Calculated properties

α-cristobalite SiO2(101) surface with 2.4 OSi(CH3)3 and 2.4 OH groups per nm², C atom (bonded to 3 H and Al; one of 2 alike) of intact adsorbed AlHMe2, 0.61 nm⁻² coverage by r2SCAN ΔSCF on r2SCAN+rVV10 geometries (remark: its lab check passed, but had no case like this; one of several forms of this termination) -> C 1s binding energy (referenced to the vacuum level of the adsorbate-free surface, calibrated to one measured line) 287.83 eV
OH-terminated m-HfO2(-111) (terminal OH: 2.3 nm⁻², bridging OH: 2.3 nm⁻²), C atom (in C8H10O2Ru; bonded to 3 C and Ru; one of 2 alike) of the adsorbed product of the step Ru(dmbd)(CO)3 → Ru(dmbd)(CO)2* + CO (dmbd = 2,3-dimethylbutadiene), 0.76 nm⁻² coverage by r2SCAN ΔSCF on r2SCAN+rVV10 geometries (remark: its lab check passed, but had no case like this; the product may have lower forms) -> C 1s binding energy (referenced to the vacuum level of the adsorbate-free surface, calibrated to one measured line) 289.92 eV
bare amorphous Al2O3, C atom (in C2H5Zn; bonded to 2 H, C and Zn) of reacted ZnEt2 (split into C2H5Zn (on O) and C2H5 (on Al)), coverage 0.90 per nm² by HSE06 ΔSCF on r2SCAN+rVV10 geometries (remark: its lab check passed, but had no case like this; one small patch, and a learned potential made the glass; other products may be lower) -> C 1s binding energy (referenced to the vacuum level of the adsorbate-free surface, calibrated to one measured line) 289.33 eV